r2SCAN on r2SCAN+rVV10 geometries predicts that a polar o-phase (Pca21) Hf0.5Zr0.5O2 (011) film with 8 layers of metal ions and vacuum on both sides (c-axis polarization, alternating hafnium and zirconium planes, H2O uptake of 1 per 37 Å² per side) (remark: the same calculation in r2SCAN+rVV10 missed its lab check; includes the effect of the field from its faces' net charge; the bare film is only metastable; it may have no barrier to the lower form; only metastable) has a binding energy per adsorbed H2O relative to the pristine film (negative for favorable binding) of -1.926 eV. HSE gives the oxygen vacancy with an added hydrogen atom near the interface of monoclinic HfO2(001) deposited on amorphous SiO2 (2.5 Å from interface 1, on the monoclinic HfO2 side) (remark: one site in one model; a nearby site is lower; a lower state of another sort isn't counted; not checked against measurements) a binding energy (positive if bound) relative to interstitial H 4.7 Å into the monoclinic HfO2 (Fermi level at mid-gap of monoclinic HfO2) of 0.78 eV. r2SCAN+rVV10 gives the polar Pca2₁ phase of Hf0.5Zr0.5O2 with 6.25 cat.% Sr and compensating vacancies on 3.12% of O sites (εxx = εyy = -2% referred to the polar phase's (001) plane, this phase's own lowest-energy orientation, one SQS realization, Hf15Zr15Sr2O62) an ECN of O of 3.3 and a mean bond length around O of 2.131 Å. HSE06 (partly with r2SCAN force constants) + T-matrix and Boltzmann transport gives a hydrogen-on-phosphorus substitution in cubic boron phosphide (defect charge +2, H in a relaxed off-site position, scattering by free carriers excluded) (remark: the same calculation in r2SCAN missed its lab check on dopants that give free carriers; from a small supercell, whose images affect the defect strongly) a critical defect density nc for a 10% loss of lattice thermal conductivity (LTC) at 300 K of 1.8e+18 per cm³ and a critical defect density nc for a 50% loss of lattice thermal conductivity (LTC) at 300 K of 2.4e+19 per cm³. r²SCAN predicts that Ti on the Si site at the coincidence interface between tetragonal WSi2(110) and Ta-terminated TaN(0001) in the WC structure (area per solute 0.71 nm², supercell with 4:9 surface cells, rotation angle 0.2°, in-plane strains in TaN of 3.1% and 2.3%) (remark: this method missed its lab check; an idealized interface, with no sites tried inside the TaN; the host has moments that may be an artifact; the conductor would break within itself first) has a Rice-Wang change in work of separation per solute atom, solute on the TaN fracture surface (negative if embrittling) of 1.13 eV and a change in interfacial work of separation ΔW_sep per area, solute on the TaN side after fracture of 0.26 J/m^2. r2SCAN+rVV10 gives the reaction O-H* + CrO2Cl2 → O-CrO2Cl* + HCl (first ligand exchange) on hydroxylated (101) surface of α-cristobalite SiO2, 4.9 OH nm⁻², all single silanols (periodic surface cell, 1.63 nm²) a Cr-O bond length of the newly formed bond in the product of 1.71 Å. HSE06 on r2SCAN geometries gives an O atom (bonded to 3 In at 2.10 to 2.23 Å) in amorphous InZnO_x (In/Zn = 5/1) (pristine structure from quench run 5) (remark: such values missed their lab check; a learned potential made the glass) a ¹⁷O quadrupole coupling constant (C_Q) of 5.42 MHz. PW6B95-D3(BJ)//ωB97X-D3(BJ) gives the product complex of the gas-phase silylation Co(EtCp)2 + SiH4 → Co(EtCp)(SiH3) + EtCpH (doublet; EtCpH: 1-ethylcyclopentadiene) (remark: not checked against measurements) an enthalpy at 298 K with respect to the infinitely separated reactants of 60.6 kJ/mol. rev-vdW-DF2 gives PFO(ads) → PO(ads) + F(ads) on the Pt(111) surface (remark: this method missed its lab check) an activation energy from the adsorbed reactant of 1.10 eV. optB86b-vdW on r2SCAN geometries gives vanadium diffusion via vacancies in pentatitanium trisilicide (Ti5Si3) (space group P6_3/mcm) (substituting for Ti, as a complex with a vacant Ti site) (remark: not checked against measurements; activation energies built on it missed their lab check) a migration energy along [001] of 3.01 eV, an Em (3D), upper bound of 3.57 eV and a peak energy of the highest impurity–vacancy exchange step, measured from the most strongly bound impurity–vacancy pair of 2.25 eV. rev-vdW-DF2//r2SCAN+rVV10 predicts that the reaction Me* + H* → CH4 (ligand's removal by adsorbed hydrogen; following CH4 → Me* + H*) on bare Ta(110) (1.23 nm² cell) (remark: not checked against measurements) has a reaction energy including product desorption of 1.33 eV, a surface reaction energy excluding product desorption of 1.23 eV and an energy cost of desorbing the gaseous product from the surface of 0.10 eV. TASK gives V_In near the Al2O3/In0.5Ga0.5As(110) interface (7.0 Å into the In0.5Ga0.5As from interface 2, lower (110) In0.5Ga0.5As surface against Al2O3, 4 As nearest neighbours) (remark: one site in one model; a metastable level in HSE06; the same calculation in HSE06 missed its lab check) an Et − Ev (0/-1), In0.5Ga0.5As of 0.18 eV and an Et − Ev (-1/-2), In0.5Ga0.5As of 0.14 eV. HSE06 on r2SCAN geometries predicts that cubic SrTiO3 (Pm-3m) with La at 6.25% of the Sr positions and a dopant density of 1.0 × 10²¹ /cm³ (neutral dopants arranged periodically, fixed undoped r2SCAN cell, without spin-orbit interaction) (remark: this method missed its lab check; forms that distort the whole host were lower) has a m*e,opt of the undoped host in the RBA at matched carrier density of 0.692 mₑ and an unscreened Drude plasma frequency of the pure host with equivalent rigid-band electron doping of 1.45 eV. PBEsol on HSE06 geometries gives an oxygen vacancy complexed with a barium-on-hafnium substitution in monoclinic hafnium dioxide (space group P2_1/c) (charge -3, spin 1/2, on the O site with 3 Hf at a mean 2.08 Å, about C1 symmetry, nucleus: Hf with 6 O at 2.02 to 2.32 Å, 3.25 Å from the atom with the most spin) (remark: hardly checked against measurements for such a metal; the orbital term is left out, and may be large; the isotropic part lacks core polarization) a Hf-177 isotropic HFCC of 53.1 MHz and an axial part (A∥ − A_iso)/2 of the ¹⁷⁷Hf hyperfine tensor of 4.92 MHz. HSE predicts that an iron interstitial defect in polar orthorhombic zirconium oxide has a shortest Fe–O bond length, q = -2 of 2.09 Å. GGA-PBEsol predicts that the band of the rock of CH3 bonded to three Ru (the higher in wavenumber of 2 such; one mode per cell) at the reacting site after the step AlMe2(OiPr) → AlMe(OiPr)* + Me* on clean (0001) surface of ruthenium (supercell cross-section 1.0 nm²) (remark: such values missed their lab check in r2SCAN+rVV10; the product may have lower forms) has a harmonic wavenumber of 480 1/cm. r2SCAN+rVV10 predicts that SnS-type Sn2STe monolayer, SnS side up and SnTe side down (in a form that is relaxed from a start with the two planes slid opposite ways, and the metals close together between the chalcogens, on the polar form's lattice) (remark: not checked against measurements; the gap closes away from the polar form, so it's sensitive to the k-mesh) has a total energy with respect to the polar structure of 40.48 meV per 4-atom cell. rev-vdW-DF2 gives OH* on CO-precovered Rh(211), 9.4 CO nm⁻² (cell cross-section 1.07 nm^2) a smallest bond length between O of the adsorbate and Rh of the surface of 2.04 Å and a d_O–H of the adsorbed species of 0.98 Å. LC-ωPBE-D3(BJ)/SMD//B3LYP-D4 predicts that the reaction of H2O2 with GeH(SiH3)2–OH (model compound for SiGe) in water that cleaves the Ge–O linkage but not the reagent's O–O bond (3 extra explicit H2O, [etchant] = 1 M, associative alternative to the lowest pathway found) (remark: this method missed its lab check) has a Gibbs free energy barrier at 25 °C (largest rise from the reactants or any preceding minimum) of 94.9 kJ/mol. HSE06 on r2SCAN geometries predicts that an O atom (bonded to 3 In and 1 Zn; 2.97 Å from the defect) at an O vacancy (charge 0; the missing O was bonded to 3 In; nearest metals In at 1.9 Å, In at 1.9 Å, In at 2.3 Å, Zn at 3.5 Å and Zn at 3.5 Å) in amorphous In-Ga-Zn oxide (In:Ga:Zn = 3:1:2) (remark: such values missed their lab check; a learned potential made the glass) has a ¹⁷O quadrupole coupling constant (C_Q) of -2.87 MHz. BEEF-vdW on rev-vdW-DF2 geometries gives an ordered monolayer of the amine C18H39N (R-NH2 → RNH2*, R = octadecyl) on bare β-Ga2O3(010) (coverage 2.91 molecules nm⁻², 2 per surface cell) (remark: not checked against measurements; the uncoated surface has a lower, rebuilt form; includes a rearrangement of the surface) an energy of reaction per attached molecule starting from the unfunctionalised substrate and the gas (negative if downhill) of -2.62 eV. LDA on r2SCAN+rVV10 geometries predicts that a ferroelectric o-phase (Pca21) HfO2 (001) layer between two grounded Mo (110) contacts (8 cation planes thick, bcc Mo strained to fit the film, abrupt single-domain model, polarization counted from cubic fluorite, with 1/2 H added for each outermost cation at its top interface, polarized toward the top interface) (remark: not checked against measurements) has a shift in the top-electrode electron injection barrier, referenced to the stoichiometric interface of -0.12 eV. HSE predicts that a chlorine-on-oxygen substitution complexed with a carbon-on-oxygen substitution in alpha-aluminium oxide (charge-state-specific ground-state geometry) (remark: the supercell may bias an open shell's anisotropy; not checked against measurements) has a ΔEf (q = 0) at a hydrostatic volume change ΔV/V0 = -1.5% of 425 meV, a ΔEf (q = 0) at a hydrostatic volume change ΔV/V0 = +1.5% of -419 meV, an E_form(ε_biax = -2%) − E_form(ε_biax = 0), (001) plane, q = 0 of 894 meV, an E_form(ε_biax = +2%) − E_form(ε_biax = 0), (001) plane, q = 0 of -886 meV, a change in defect formation energy at -1% strain under uniaxial stress along [100] for charge state 0, most favorable orientation of 143 meV and a change in defect formation energy at +1% strain under uniaxial stress along [100] for charge state 0, most favorable orientation of -169 meV. r2SCAN on HSE06 geometries gives B on C's site next to P on Si's site in 4H-SiC (space group P63mc) (4H polytype, charge +1, spin 1/2, on the quasi-cubic site of C and the quasi-cubic site of Si, about C1 symmetry, nucleus: Si with 3 C at 1.88 to 1.90 Å and 1 B at 1.95 Å, 1.95 Å from the atom with the most spin) a ∫(ρ↑ − ρ↓) dV over the atom's Voronoi cell of 0.000 electrons. r2SCAN+rVV10 predicts that the band of the antisymmetric N-H stretch of weakly hydrogen-bonded NH2 bonded to Si (one mode per cell) at the reacting site after the step N-H* + SiMe3(NMe2) → N-SiMe3* + HNMe2 on amorphous Si3N4 with 4.3 NH2/nm² and 4.3 NH/nm² (supercell cross-section 1.2 nm²) (remark: not checked against measurements; one small patch, and a learned potential made the glass; the product may have lower forms) has an infrared intensity I⊥ (per cell, field perpendicular to the surface plane) of 0.8 km/mol. r2SCAN on HSE06 geometries gives a palladium-on-gallium substitution in wurtzite gallium(III) nitride (charge 0, spin 3/2, about C3v symmetry, nucleus: Ga with 4 N at 1.93 to 1.95 Å, 3.2 Å from the atom with the most spin, mean of 3 alike) a ∫(ρ↑ − ρ↓) dV over the atom's Voronoi cell of 0.004 electrons. HISS gives N on As's site next to interstitial H in zinc-blende GaAs (space group F-43m) (net spin 1 μB at charge 0 and 0 μB at charge -1, in a metastable form at charge 0) (remark: one vibration describes it poorly; from an extrapolated curve; such values missed their lab check) a Huang–Rhys factor for lattice relaxation after the charge-state change -1 → 0, evaluated in charge state 0 of 64. rev-vdW-DF2 gives an isolated Os adatom on the bare MgO(100) surface (remark: the same calculation in r2SCAN+rVV10 missed its lab check on barriers; functionals disagree on its spin) a lowest hopping diffusion barrier of 0.524 eV. TASK predicts that B_Si–H complex near the SiO2/Si(001) interface (model 2) (at a depth of 8.0 Å in the Si from interface 1) (remark: one site in one model; shallow levels aren't counted) has a most stable charge state over the full Si bandgap of 0.00 e. binary-encounter-Bethe (BEB) theory on G0W0 levels//ωB97X-D3(BJ) gives gaseous SiH3Cl (name: chlorosilane) (remark: not checked against measurements) a Maxwellian electron-impact ionization rate coefficient at Te = 2 eV of 1.2e-16 m³/s, a Maxwellian electron-impact ionization rate coefficient at Te = 3 eV of 1.3e-15 m³/s, a Maxwellian electron-impact ionization rate coefficient at Te = 5 eV of 9.9e-15 m³/s and a Maxwellian electron-impact ionization rate coefficient at Te = 10 eV of 5.5e-14 m³/s. PBEsol ΔSCF on r2SCAN+rVV10 geometries predicts that a surface Co atom (bonded to 9 Co, and to Si of the adsorbate; level with the adsorbate-free surface's top heavy atom) beside the adsorbed product of the step SiH3(NiPr2) → SiH3* + NiPr2* on clean (0001) surface of cobalt (adsorption density 1.19 nm⁻²) (remark: its lab check passed, but had no case like this; its calibration, in a metal, may not carry over; the product may have lower forms; about the mean of a spin-split line) has a Co 2p3/2 BE (vs. EF, one-point calibration to experiment) of 778.28 eV. r2SCAN on HSE06 geometries gives a technetium-on-zinc substitution in wurtzite zinc(II) oxide (space group P6_3mc) (charge +3, spin 1, about C3v symmetry, nucleus: O with 4 Zn at 1.93 to 1.99 Å, 3.98 Å from the atom with the most spin, mean of 6 alike) (remark: in a test radical the isotropic part was over 25% off the all-electron value) a ¹⁷O isotropic hyperfine coupling constant of -1.69 MHz and a ¹⁷O dipolar hyperfine coupling T (A∥ = a_iso + 2T) of -0.42 MHz.